{"formula": "YAl7N8", "sg": "Cm", "xc": "r2SCAN", "static relative permittivity": 9.3}
{"formula": "Co3Fe(PO4)4", "sg": "Pm", "xc": "r2SCAN+U and HSE06", "static relative permittivity": 12.6}
{"formula": "SrCa5S6", "sg": "C2/m", "xc": "r2SCAN", "static relative permittivity": 11.0}
{"formula": "ZrO2 (zirconia)", "sg": "Pnma", "xc": "r2SCAN", "static relative permittivity": 17.9, "experimental value": "ZrO2 (phase not stated): static permittivity 25"}
{"formula": "CaPdF6", "sg": "P-31c", "xc": "r2SCAN", "static relative permittivity": 5.2}
{"formula": "BaZr(BO3)2 (barium zirconium borate)", "sg": "R-3", "xc": "r2SCAN", "static relative permittivity": 13.5, "experimental value": "BaZr(BO3)2 (phase not stated): static permittivity 7 (ceramic, commercial LTCC product)"}
{"formula": "K2SmP2S7", "sg": "C2", "xc": "r2SCAN and r2SCAN+rVV10", "static relative permittivity": 8.0}
{"formula": "Hf3GeO8", "sg": "I-42m", "xc": "r2SCAN", "static relative permittivity": 22.2}